crystal; space group; case; theory; remark; vacuum work function [eV]
ZnMg2N2; I4/mmm, tetragonal; (1 0 0) surface plane, 7.8 Å slab; GGA-PBEsol; doubtful; 3.86
CaMgP2Se6; -; neutral Mg-on-P antisite in a sheet, 30-atom cell; GGA-PBEsol; doubtful; 5.88
titanium arsenide (TiAs); P213, cubic; (0 0 1) surface plane, 5.0 Å slab; r²SCAN; doubtful; 4.50
SrMg4; I4/m; (100) surface, 10.8 Å film; GGA-PBEsol; doubtful: the cells may differ in a second way, such as a distortion that only some of them made, so their differences needn't come from the stated change; 2.84
FePd2Cu; -; (100) film, about 8 Å thick ({110} on the underlying tetragonal axes); GGA-PBEsol; -; 4.80
Co3RuNb2; P63/mmc, hexagonal; (10-10) surface plane, 8.2 Å slab; r²SCAN; -; 4.16
AgW6; C2/m, monoclinic; (1 0 0) surface plane, 9.4 Å slab; r²SCAN; -; 4.05
CuWTi; -; (100) thin film, thickness: approx. 8 Å, indexing: ordered cell; HSE12s; -; 3.79
SnTe5; P2/m; (100) surface, 21.9 Å film; optB86b-vdW; -; 5.27
SnBa4P; P4/mmm, tetragonal; (1 0 1) surface plane, 4.6 Å slab; GGA-PBEsol; -; 1.91
indium monosulfide (InS); -; Sn on the In site in a sheet, on 1 of 18 sublattice sites; GGA-PBEsol; doubtful; 4.50
Ta7Se12; C2/m; sheet, 1 layer; HISS; -; 5.74
AlGa2Y6; P-62m, hexagonal; (10-10) surface plane, 6.7 Å slab; DFT-LDA; -; 3.14
AlAuTi; I4mm, tetragonal; (1 0 0) surface plane, 8.8 Å slab; HSE; -; 3.75
Zn7Cu2La3; C2/m, monoclinic; (1 0 0) surface plane, 4.4 Å slab; r²SCAN; -; 3.16
WTa4Se10; Cm, monoclinic; freestanding sheet, 2-layer-thick film; r2SCAN+SOC; -; 5.43
NiPt4Co3; I4/mmm, tetragonal; (1 0 0) surface plane, 3.8 Å slab; r²SCAN; -; 5.18
Rh3MnSc2; Cmmm, orthorhombic; (1 0 0) surface plane, 8.7 Å slab; HSE; -; 4.00
TiNb2CN2; I4/mmm; (110) surface, 8.7 Å film; rev-vdW-DF2; -; 3.50
B5P2AsSb2; Imm2, orthorhombic; (0 1 0) surface plane, 5.1 Å slab; r²SCAN; doubtful; 5.39
W4VNb5; P4/mmm, tetragonal; (1 0 1) surface plane, 6.3 Å slab; HSE; -; 3.74
LaCa4; R-3m, rhombohedral; (11-20) surface plane, 7.6 Å slab; GGA-PBEsol; -; 2.79
NiV; P4/mmm, tetragonal; (1 1 0) surface plane, 8.8 Å slab; HSE; -; 4.25
Ag2Au6Ge; Cmmm, orthorhombic; (0 1 0) surface plane, 21.1 Å slab; r2SCAN+SOC; -; 4.92